Relaxed structures from a DFT study of these cases:
- an In dangling bond (backed by two P and one O) with added OH near the interface of Al2O3 on In-terminated InP(001)
- an In dangling bond (backed by two P and one O) near the interface of Al2O3 on In-terminated InP(001)

They can include metastable forms and reference structures, such as a clean host or a free molecule. Learned potentials proposed many of the starting structures, and made any amorphous part.

A periodic cell (Al58H2In56O99P48), relaxed in r2SCAN:
263
Lattice="11.8136 0 0 0 11.8136 0 0.3338 0.4991 31.6408" pbc="T T T"
In 6.45 5.704 0.007
In 0.496 0.142 0.068
O 7.877 10.857 0.103
In 8.984 3.052 0.154
In 2.751 3.299 0.221
In 11.513 6.281 0.164
In 6.052 0.047 0.418
In 8.905 9.223 0.88
In 2.918 9.091 0.993
P 4.507 4.747 1.541
P 7.401 1.777 1.698
P 10.281 4.644 1.697
P 1.531 1.712 1.819
P 1.35 7.404 1.839
P 7.301 7.483 1.756
P 10.629 10.772 1.843
P 4.539 10.638 2.03
In 5.879 3.268 3.139
In 8.95 0.294 3.191
In 11.803 3.185 3.188
In 3.051 6.062 3.213
In 8.83 6.087 3.246
In 11.838 9.101 3.301
In 2.957 0.318 3.384
In 5.957 8.98 3.36
P 4.524 1.768 4.737
P 10.349 1.758 4.745
P 1.531 4.606 4.68
P 7.364 4.631 4.733
P 10.345 7.569 4.706
P 7.488 10.557 4.673
P 4.406 7.57 4.777
P 1.531 10.543 4.785
In 5.98 0.207 6.161
In 11.819 0.227 6.191
In 2.983 3.168 6.214
In 8.859 3.185 6.223
In 5.922 6.107 6.229
In 11.864 6.102 6.155
In 8.905 9.07 6.194
In 2.976 9.074 6.268
P 1.504 1.682 7.676
P 7.414 1.675 7.693
P 4.446 4.634 7.702
P 10.374 4.654 7.667
P 1.486 7.569 7.689
P 7.41 7.606 7.673
P 10.366 10.543 7.678
P 4.489 10.566 7.671
In 11.831 3.155 9.148
In 8.898 6.131 9.143
In 2.984 0.204 9.151
In 8.892 0.196 9.165
In 5.929 3.153 9.163
In 2.963 6.096 9.167
In 11.816 9.045 9.156
In 5.931 9.071 9.158
P 4.452 1.68 10.636
P 10.374 1.669 10.637
P 1.477 4.635 10.644
P 7.419 4.651 10.613
P 4.461 7.564 10.621
P 1.49 10.525 10.606
P 7.408 10.535 10.638
P 10.359 7.576 10.665
In 5.956 0.225 12.11
In 2.949 3.142 12.097
In 8.901 3.18 12.084
In 5.948 6.109 12.117
In 2.94 9.016 12.059
In 8.853 9.042 12.122
In 11.831 11.973 12.118
In 11.822 6.084 12.159
P 4.441 10.491 13.473
P 1.49 1.659 13.57
P 7.434 1.732 13.564
P 4.449 4.616 13.561
P 10.366 4.583 13.641
P 1.481 7.596 13.62
P 7.413 7.56 13.645
P 10.288 10.54 13.593
In 2.982 6.079 15.035
In 5.925 9.143 15.02
In 2.997 11.949 14.951
In 8.928 0.323 15.101
In 11.76 2.999 15.131
In 5.897 3.134 15.052
In 8.874 6.033 15.127
In 11.686 8.996 15.061
P 4.631 1.403 16.437
P 1.376 10.588 16.388
P 1.57 4.502 16.452
P 4.526 7.552 16.492
P 7.278 10.746 16.473
P 7.357 4.563 16.639
P 10.543 1.433 16.729
P 10.413 7.425 16.652
In 2.769 8.896 17.612
In 8.822 9.122 17.573
In 3.06 2.856 17.668
In 8.899 2.899 17.901
In 6.266 6.45 17.978
In 11.97 5.716 18.144
In 6.077 0.351 18.443
O 1.278 7.598 18.392
O 7.301 8.091 18.634
O 10.061 4.616 18.654
In 1.055 11.717 18.656
O 1.573 1.918 18.856
H 9.419 5.282 18.929
O 7.813 1.465 19.112
O 4.444 3.31 19.152
O 2.681 10.318 19.204
O 8.584 10.248 19.402
O 3.534 6.056 19.639
O 4.347 0.694 19.756
O 5.612 10.227 19.82
O 0.79 4.628 19.915
Al 0.818 8.269 19.901
Al 7.112 9.298 19.934
Al 4.659 4.808 19.988
O 6.171 5.769 19.992
O 11.157 9.215 19.979
Al 1.135 2.912 20.241
Al 3.983 10.852 20.301
O 11.637 11.643 20.301
Al 10.054 10.692 20.359
Al 4.385 2.231 20.749
Al 7.973 1.446 20.925
O 11.745 7.042 20.872
O 11.41 2.47 20.975
O 2.245 8.32 20.993
O 6.256 2.181 21.114
Al 3.145 6.825 21.112
O 2.605 2.93 21.243
O 9.54 0.497 21.311
Al 0.485 5.496 21.408
O 7.136 8.253 21.411
Al 6.213 6.708 21.542
O 8.539 3.109 21.63
O 4.766 4.02 21.585
Al 10.802 8.426 21.657
O 9.477 9.7 21.756
Al 11.371 0.819 21.854
O 3.169 10.648 21.956
Al 10.262 3.274 22.095
Al 6.693 3.688 22.109
O 2.16 5.664 22.103
O 4.56 6.945 22.146
O 7.305 11.953 22.102
O 4.274 1.157 22.343
O 10.902 4.919 22.364
Al 2.124 9.269 22.538
O 1.244 0.919 22.569
Al 3.072 4.081 22.586
O 6.916 5.448 22.574
O 9.735 7.43 22.684
O 0.301 9.135 22.666
Al 5.957 1.068 22.789
Al 8.345 8.634 22.762
Al 8.932 11.495 22.997
Al 2.85 12.121 23.011
O 10.813 11.518 23.281
O 10.966 2.313 23.414
O 6.495 2.683 23.551
Al 10.203 6.028 23.632
O 1.579 3.76 23.743
O 2.828 8.11 23.726
O 4.129 4.757 23.867
O 8.448 10.025 23.948
Al 1.042 2.061 23.964
Al 3.777 6.572 23.958
Al 11.777 10.285 24.011
O 8.786 1.137 24.12
O 7.521 7.731 24.083
O 1.792 10.372 24.214
Al 7.194 6.025 24.269
O 2.777 1.264 24.541
O 8.899 5.21 24.452
O 6.121 0.439 24.567
O 11.677 6.382 24.569
Al 7.293 1.748 24.79
Al 1.141 5.122 24.867
O 5.253 6.831 24.888
Al 10.257 1.633 25.063
Al 2.377 8.981 25.208
O 12.045 1.443 25.405
Al 5.001 4.599 25.395
O 6.747 4.774 25.436
O 2.578 5.971 25.374
Al 8.116 8.973 25.356
O 10.969 9.584 25.408
O 6.313 9.582 25.627
O 9.408 7.615 25.775
Al 8.48 4.134 25.9
Al 11.328 7.788 25.869
O 10.174 3.323 25.954
Al 6.045 11.267 26.046
Al 3.668 1.426 26.066
O 4.58 2.995 26.128
Al 5.375 8.166 26.07
O 7.78 2.506 26.245
O 1.219 8.331 26.348
O 3.697 8.764 26.333
O 1.012 4.293 26.444
O 9.699 0.475 26.467
O 4.536 11.836 26.736
O 8.565 9.741 26.94
Al 10.24 10.537 26.889
Al 0.729 0.99 26.995
O 4.473 5.344 27.023
Al 2.597 5.099 27.143
Al 11.378 3.599 27.23
O 11.081 6.545 27.186
Al 9.315 6.652 27.247
O 6.559 7.462 27.249
O 12.041 11.187 27.232
O 2.366 1.46 27.309
O 8.645 5.049 27.442
O 6.906 12.098 27.399
Al 8.4 1.291 27.577
Al 2.578 8.108 27.724
Al 4.796 3.658 27.89
O 11.51 2.006 28.038
O 1.912 6.446 28.096
Al 5.545 6.335 28.268
Al 7.659 8.86 28.29
O 3.053 3.81 28.375
O 10.807 9.427 28.418
Al 12.075 6.144 28.55
O 4.149 7.575 28.51
Al 5.367 12.183 28.527
O 4.867 2.086 28.615
O 6.155 4.63 28.631
O 8.84 7.473 28.679
O 6.103 9.69 28.668
O 8.576 2.678 28.753
O 11.656 4.441 28.81
O 1.991 9.54 28.834
Al 0.398 10.381 28.768
Al 3.05 1.937 28.943
Al 7.882 4.255 28.907
O 9.198 12.117 29.016
O 3.674 11.958 29.336
Al 10.631 1.24 29.409
Al 5.157 8.559 29.578
Al 10.023 8.401 29.688
O 11.477 7.12 29.805
O 8.49 9.546 29.795
O 6.09 7.085 29.933
O 11.776 11.729 29.887
Al 3.009 10.512 29.964
Al 8.026 11.214 29.987
O 6.435 12.052 30.006
O 1.725 2.168 30.144
Al 0.55 3.505 30.17
O 8.116 4.833 30.613
O 10.896 2.494 30.721
O 4.147 9.375 30.712
H 4.274 2.978 30.873
O 1.269 4.75 31.191
O 10.379 8.43 31.443
O 2.09 10.839 31.418

A periodic cell (Al58H2In56O99P48), relaxed in r2SCAN:
263
Lattice="11.8136 0 0 0 11.8136 0 0.3338 0.4991 31.6408" pbc="T T T"
In 6.464 5.714 0.004
In 0.511 0.142 0.068
In 8.995 3.052 0.146
O 7.891 10.855 0.101
In 2.765 3.307 0.217
In 11.509 6.298 0.165
In 6.065 0.05 0.414
In 8.925 9.235 0.897
In 2.94 9.095 1.002
P 4.518 4.762 1.54
P 7.411 1.785 1.695
P 10.288 4.653 1.694
P 1.543 1.724 1.82
P 1.357 7.417 1.84
P 7.313 7.496 1.761
P 10.643 10.789 1.852
P 4.553 10.653 2.036
In 5.893 3.286 3.136
In 8.963 0.315 3.196
In 11.821 3.207 3.185
In 3.063 6.079 3.213
In 8.845 6.103 3.248
In 0.043 9.119 3.307
In 2.972 0.34 3.385
In 5.976 9 3.364
P 4.536 1.794 4.74
P 10.362 1.786 4.745
P 1.541 4.633 4.686
P 7.374 4.653 4.734
P 10.356 7.594 4.709
P 7.5 10.583 4.681
P 4.416 7.594 4.777
P 1.545 10.57 4.789
In 5.996 0.239 6.167
In 11.836 0.262 6.191
In 3 3.2 6.218
In 8.876 3.216 6.224
In 0.066 6.136 6.162
In 5.937 6.138 6.228
In 8.921 9.1 6.199
In 2.996 9.107 6.269
P 1.518 1.719 7.68
P 7.428 1.714 7.697
P 4.46 4.672 7.706
P 10.386 4.69 7.67
P 1.502 7.613 7.693
P 7.421 7.64 7.675
P 4.502 10.602 7.678
P 10.38 10.583 7.68
In 8.911 6.169 9.146
In 2.999 0.244 9.156
In 8.91 0.24 9.166
In 5.948 3.197 9.167
In 11.85 3.201 9.151
In 2.983 6.145 9.169
In 5.949 9.111 9.164
In 11.84 9.1 9.16
P 4.466 1.727 10.638
P 10.387 1.721 10.64
P 1.492 4.69 10.643
P 7.43 4.697 10.625
P 4.475 7.613 10.632
P 1.496 10.589 10.626
P 7.427 10.58 10.64
P 10.381 7.619 10.653
In 11.848 0.242 12.143
In 5.974 0.274 12.107
In 2.973 3.206 12.091
In 8.923 3.234 12.092
In 5.959 6.157 12.135
In 2.949 9.068 12.064
In 8.884 9.086 12.109
In 11.843 6.146 12.162
P 4.447 10.555 13.47
P 1.493 1.773 13.59
P 7.452 1.784 13.567
P 10.383 4.65 13.647
P 4.457 4.663 13.578
P 1.502 7.646 13.629
P 7.456 7.607 13.634
P 10.324 10.572 13.591
In 3.023 0.244 14.926
In 5.949 9.183 14.98
In 8.902 0.301 15.061
In 5.911 3.179 15.062
In 2.955 6.091 15.064
In 8.923 6.11 15.15
In 11.741 9.063 15.09
In 11.854 3.198 15.183
P 4.586 7.562 16.429
P 1.413 10.711 16.378
P 4.604 1.504 16.462
P 7.236 10.807 16.465
P 10.444 1.603 16.649
P 7.382 4.623 16.624
P 1.496 4.727 16.631
P 10.429 7.518 16.689
In 2.865 8.983 17.455
In 8.77 9.165 17.537
In 3.011 2.984 17.664
In 8.828 3.017 17.999
In 6.282 6.463 17.996
In 0.374 0.389 18.213
O 1.375 7.815 18.369
In 6.023 0.389 18.465
In 11.92 6.082 18.469
O 7.266 8.138 18.608
O 1.508 2.021 18.807
O 10.116 4.531 18.779
O 7.804 1.479 19.114
O 4.431 3.287 19.162
O 2.614 10.056 19.297
H 10.666 4.083 19.438
O 8.589 10.263 19.374
O 4.26 0.652 19.743
O 3.468 5.998 19.655
Al 1.238 8.882 19.745
O 5.591 10.242 19.811
Al 7.103 9.314 19.935
O 0.76 4.593 19.966
Al 4.633 4.789 20
O 6.126 5.774 19.987
O 11.359 9.317 19.991
O 11.536 11.77 20.125
Al 1.131 2.904 20.274
Al 10.077 10.658 20.332
Al 3.914 10.8 20.287
Al 4.352 2.194 20.745
O 11.665 6.931 20.651
Al 7.955 1.424 20.933
O 11.365 2.485 20.974
O 6.23 2.146 21.103
Al 3.101 6.783 21.125
O 2.22 8.268 21.102
O 9.511 0.461 21.328
O 2.6 2.899 21.257
Al 0.453 5.509 21.427
O 7.129 8.238 21.391
Al 6.195 6.702 21.545
Al 10.904 8.334 21.513
O 8.519 3.079 21.647
O 4.753 3.992 21.593
O 9.524 9.571 21.636
Al 11.34 0.806 21.806
O 3.126 10.619 21.961
Al 10.234 3.265 22.144
Al 6.658 3.665 22.107
O 2.126 5.641 22.142
O 4.535 6.906 22.146
O 7.288 11.931 22.108
O 4.258 1.125 22.336
O 10.91 4.888 22.413
O 1.215 0.904 22.534
Al 3.055 4.056 22.602
O 6.897 5.424 22.564
O 9.806 7.387 22.645
Al 2.119 9.224 22.61
Al 8.419 8.574 22.697
O 0.299 9.041 22.677
Al 5.936 1.037 22.792
Al 8.922 11.498 22.998
Al 2.822 12.102 22.984
O 10.814 11.461 23.215
O 10.948 2.279 23.427
O 6.476 2.652 23.547
Al 10.205 6.02 23.653
O 1.577 3.716 23.761
O 2.854 8.092 23.787
O 4.126 4.731 23.874
O 8.495 9.982 23.88
Al 1.017 2.023 23.957
Al 3.783 6.548 23.965
O 7.558 7.698 24.034
Al 11.739 10.214 23.978
O 8.78 1.11 24.136
O 1.756 10.327 24.226
Al 7.189 6.003 24.255
O 8.894 5.18 24.448
O 2.755 1.219 24.528
O 6.114 0.413 24.568
O 11.684 6.356 24.593
Al 7.279 1.727 24.79
Al 1.141 5.09 24.873
O 5.27 6.817 24.878
Al 10.245 1.619 25.088
Al 2.372 8.97 25.25
Al 8.132 8.948 25.303
O 12.031 1.409 25.405
Al 4.998 4.564 25.398
O 6.742 4.749 25.427
O 2.579 5.934 25.388
O 10.961 9.556 25.412
O 6.323 9.556 25.589
O 9.41 7.58 25.758
Al 8.47 4.117 25.9
Al 11.333 7.759 25.876
O 10.167 3.303 25.968
Al 6.046 11.235 26.044
Al 3.659 1.391 26.051
O 4.574 2.961 26.126
Al 5.376 8.152 26.058
O 7.775 2.485 26.242
O 1.215 8.309 26.381
O 3.7 8.743 26.367
O 9.694 0.454 26.478
O 1.006 4.265 26.453
O 4.534 11.806 26.727
O 8.558 9.715 26.905
Al 10.236 10.511 26.884
Al 0.726 0.962 26.993
O 4.473 5.317 27.023
Al 2.592 5.073 27.146
Al 11.375 3.578 27.24
O 11.072 6.525 27.197
Al 9.306 6.635 27.241
O 12.04 11.161 27.237
O 2.364 1.433 27.299
O 6.541 7.447 27.25
O 8.631 5.035 27.441
O 6.905 12.074 27.397
Al 8.393 1.276 27.584
Al 2.574 8.075 27.75
Al 4.794 3.631 27.894
O 11.513 1.981 28.041
O 1.904 6.413 28.11
Al 5.535 6.317 28.272
Al 7.638 8.85 28.261
O 3.05 3.78 28.374
O 10.791 9.416 28.418
O 4.135 7.536 28.545
Al 5.363 12.147 28.523
O 4.868 2.057 28.616
O 6.144 4.614 28.645
Al 12.065 6.122 28.559
O 6.071 9.681 28.629
O 8.825 7.465 28.665
O 8.553 2.666 28.756
O 11.648 4.419 28.82
Al 0.391 10.356 28.772
Al 3.048 1.908 28.933
Al 7.872 4.246 28.909
O 1.981 9.511 28.857
O 9.199 12.111 29.024
O 3.666 11.932 29.326
Al 10.643 1.214 29.416
Al 5.155 8.549 29.573
Al 9.999 8.393 29.68
O 11.457 7.104 29.807
O 8.46 9.535 29.772
O 6.108 7.088 29.93
O 11.78 11.703 29.896
Al 3.005 10.494 29.971
Al 8.029 11.204 29.988
O 6.431 12.024 30.007
O 1.73 2.146 30.144
Al 0.56 3.488 30.173
O 8.122 4.833 30.611
O 10.905 2.475 30.725
O 4.157 9.368 30.718
H 4.291 2.984 30.877
O 1.277 4.738 31.189
O 10.374 8.445 31.432
O 2.104 10.838 31.433

A periodic cell (Al58H2In56O99P48), relaxed in HSE06:
263
Lattice="11.8136 0 0 0 11.8136 0 0.3338 0.4991 31.6408" pbc="T T T"
In 6.421 5.699 0.021
In 0.494 0.135 0.075
O 7.85 10.818 0.1
In 8.973 3.064 0.168
In 2.733 3.31 0.242
In 11.499 6.293 0.177
In 6.058 0.03 0.433
In 8.898 9.211 0.881
In 2.909 9.094 0.975
P 4.505 4.729 1.567
P 7.406 1.763 1.707
P 10.282 4.643 1.707
P 1.525 1.701 1.823
P 1.352 7.41 1.844
P 7.302 7.467 1.77
P 10.618 10.756 1.851
P 4.533 10.624 2.034
In 8.951 0.282 3.204
In 5.884 3.248 3.152
In 11.8 3.176 3.193
In 3.045 6.059 3.22
In 8.829 6.076 3.258
In 11.833 9.094 3.311
In 2.955 0.308 3.384
In 5.954 8.969 3.361
P 10.35 1.747 4.748
P 4.518 1.754 4.742
P 1.527 4.601 4.681
P 7.365 4.618 4.739
P 10.343 7.561 4.713
P 7.481 10.546 4.678
P 4.406 7.56 4.78
P 1.529 10.537 4.787
In 5.976 0.196 6.165
In 11.819 0.219 6.195
In 2.979 3.161 6.213
In 8.86 3.172 6.226
In 5.921 6.096 6.229
In 11.861 6.092 6.159
In 8.901 9.061 6.196
In 2.974 9.065 6.265
P 1.504 1.674 7.675
P 7.413 1.664 7.69
P 4.446 4.623 7.699
P 10.374 4.64 7.666
P 1.486 7.56 7.686
P 7.409 7.594 7.671
P 10.364 10.534 7.676
P 4.486 10.553 7.67
In 2.982 0.193 9.144
In 11.832 3.145 9.148
In 8.897 6.116 9.137
In 8.891 0.186 9.161
In 5.927 3.141 9.158
In 2.964 6.088 9.163
In 11.817 9.036 9.151
In 5.93 9.059 9.153
P 4.449 1.667 10.627
P 10.374 1.657 10.63
P 1.482 4.624 10.638
P 7.418 4.639 10.605
P 4.459 7.556 10.617
P 1.492 10.513 10.6
P 7.406 10.523 10.629
P 10.36 7.561 10.652
In 5.948 0.208 12.097
In 2.951 3.13 12.091
In 8.898 3.166 12.073
In 5.948 6.099 12.105
In 11.83 6.078 12.147
In 2.942 9.009 12.058
In 8.853 9.025 12.104
In 11.836 11.963 12.108
P 7.424 1.716 13.543
P 4.453 4.604 13.548
P 4.441 10.481 13.477
P 1.496 1.644 13.562
P 10.372 4.573 13.617
P 1.489 7.583 13.616
P 7.405 7.557 13.629
P 10.296 10.514 13.566
In 5.903 3.126 15.036
In 2.997 6.066 15.029
In 5.912 9.12 15.027
In 3.004 11.943 14.953
In 8.915 0.286 15.053
In 11.755 2.983 15.112
In 8.881 6.031 15.085
In 11.698 8.994 15.05
P 4.633 1.412 16.438
P 1.575 4.487 16.432
P 1.387 10.579 16.395
P 4.53 7.525 16.511
P 7.276 10.732 16.459
P 7.377 4.565 16.6
P 10.402 7.423 16.622
P 10.516 1.4 16.66
In 2.768 8.882 17.621
In 8.811 9.108 17.566
In 3.056 2.854 17.673
In 8.881 2.877 17.83
In 6.317 6.425 17.979
In 11.951 5.732 18.077
In 6.091 0.352 18.432
O 1.262 7.599 18.396
O 10.169 4.443 18.615
O 7.286 8.099 18.622
In 1.078 11.712 18.66
O 1.577 1.916 18.871
O 7.81 1.475 19.103
O 4.424 3.324 19.159
O 2.715 10.331 19.188
H 10.604 4.061 19.387
O 8.602 10.227 19.392
O 3.489 6.046 19.667
O 4.373 0.706 19.754
O 5.635 10.246 19.823
O 0.727 4.617 19.922
Al 0.81 8.249 19.916
Al 7.12 9.295 19.929
Al 4.631 4.818 20
O 6.135 5.783 19.985
O 11.17 9.214 20.001
Al 1.144 2.91 20.258
Al 4.004 10.866 20.297
O 11.634 11.652 20.28
Al 10.06 10.682 20.359
Al 4.399 2.241 20.748
Al 7.981 1.454 20.92
O 11.745 7.042 20.899
O 11.399 2.484 20.982
O 2.243 8.33 20.995
O 6.267 2.195 21.111
Al 3.133 6.83 21.134
O 9.545 0.493 21.303
O 2.607 2.942 21.254
Al 0.478 5.495 21.422
O 7.133 8.249 21.408
Al 6.207 6.707 21.537
O 8.551 3.105 21.64
O 4.766 4.02 21.592
Al 10.803 8.428 21.67
Al 11.371 0.811 21.843
O 9.472 9.696 21.754
O 3.17 10.663 21.948
Al 10.258 3.268 22.139
Al 6.7 3.689 22.109
O 2.148 5.664 22.115
O 7.318 11.971 22.104
O 4.558 6.945 22.15
O 4.287 1.163 22.34
O 10.899 4.916 22.382
Al 2.124 9.283 22.537
O 1.244 0.932 22.562
Al 3.072 4.088 22.597
O 6.92 5.449 22.567
O 9.735 7.435 22.696
O 0.303 9.134 22.674
Al 5.969 1.077 22.79
Al 8.34 8.631 22.76
Al 8.939 11.493 22.992
Al 2.855 12.14 22.999
O 10.822 11.51 23.261
O 10.974 2.313 23.435
O 6.513 2.681 23.547
Al 10.205 6.037 23.644
O 2.831 8.116 23.718
O 1.581 3.76 23.753
O 4.128 4.772 23.869
O 8.446 10.022 23.94
Al 1.039 2.061 23.968
Al 3.777 6.582 23.96
Al 11.78 10.285 24.01
O 8.806 1.128 24.126
O 7.514 7.731 24.086
O 1.793 10.37 24.206
Al 7.212 6.02 24.261
O 2.777 1.27 24.536
O 8.902 5.209 24.455
O 6.136 0.444 24.568
O 11.677 6.384 24.579
Al 7.312 1.745 24.781
Al 1.143 5.127 24.87
O 5.24 6.833 24.908
Al 10.258 1.642 25.088
Al 2.377 8.981 25.199
O 12.045 1.446 25.413
Al 4.996 4.644 25.405
O 6.747 4.785 25.433
O 2.579 5.975 25.376
Al 8.116 8.978 25.355
O 10.974 9.594 25.413
O 6.313 9.593 25.642
O 9.41 7.618 25.772
Al 8.478 4.141 25.912
Al 11.33 7.796 25.874
O 10.176 3.334 25.967
Al 3.664 1.454 26.066
O 4.564 3.031 26.13
Al 5.373 8.175 26.081
Al 6.047 11.284 26.054
O 7.791 2.508 26.232
O 1.222 8.339 26.341
O 3.694 8.781 26.325
O 1.006 4.312 26.449
O 9.7 0.484 26.486
O 4.545 11.873 26.735
O 8.573 9.745 26.935
Al 10.245 10.544 26.894
Al 0.725 1.004 27.006
O 4.465 5.368 27.037
Al 2.591 5.117 27.146
Al 11.381 3.614 27.24
O 11.08 6.565 27.197
Al 9.315 6.664 27.249
O 12.035 11.204 27.244
O 2.363 1.475 27.308
O 6.557 7.476 27.262
O 8.64 5.064 27.447
O 6.904 12.112 27.411
Al 8.398 1.306 27.587
Al 2.578 8.128 27.717
Al 4.782 3.682 27.89
O 11.507 2.021 28.046
O 1.913 6.467 28.097
Al 5.54 6.351 28.276
Al 7.67 8.869 28.288
O 3.042 3.827 28.37
O 10.816 9.437 28.421
O 4.152 7.605 28.499
Al 5.367 12.223 28.534
O 4.856 2.116 28.623
O 6.147 4.648 28.63
Al 12.079 6.159 28.556
O 8.555 2.698 28.743
O 8.843 7.482 28.681
O 6.13 9.695 28.698
O 11.664 4.456 28.815
O 1.991 9.563 28.828
Al 0.396 10.398 28.775
Al 3.04 1.96 28.942
Al 7.868 4.269 28.913
O 9.185 12.144 29.038
O 3.677 11.977 29.329
Al 10.629 1.252 29.416
Al 5.161 8.569 29.579
Al 10.028 8.41 29.686
O 11.486 7.126 29.819
O 8.51 9.559 29.78
O 11.767 11.739 29.899
O 6.059 7.081 29.955
Al 3.015 10.53 29.952
Al 8.008 11.215 29.98
O 6.428 12.075 30.018
O 1.709 2.169 30.138
Al 0.544 3.509 30.177
O 8.088 4.827 30.631
O 10.876 2.515 30.721
O 4.142 9.386 30.704
H 4.237 3.029 30.852
O 1.261 4.743 31.21
O 10.368 8.427 31.443
O 2.096 10.851 31.408
